Calculated properties

[HSE06] platinum zinc silicide PtZnSi (No. 216) (remark: doubtful: it includes the strain energy of another functional's geometry): formation enthalpy = -0.49 eV atom⁻¹
[rev-vdW-DF2] HfZr2Ir6Pt3 (C2/m) (remark: doubtful: it includes the strain energy of another functional's geometry): formation enthalpy = -0.88 eV atom⁻¹
[PBEsol] LaAgAs (P-6m2): formation enthalpy = -0.83 eV atom⁻¹
[SevenNet-l3i5 (machine-learned potential)] zirconium tungsten cobalt silicide ZrWCoSi2 (No. 119): formation enthalpy = -0.48 eV atom⁻¹